First-principles data

According to r2SCAN+rVV10, a Mo atom (bonded to 6 F) of intact adsorbed MoF6 on bare Al(111) (coverage 0.91 per nm²) (remark: at best metastable, as a reacted form is lower) has a min. Mo-F bond distance of 1.85 angstrom, a d_max(Mo–F) of 2.15 angstrom and a z coordinate relative to the highest non-hydrogen atom of the slab without adsorbate of 3.4 angstrom.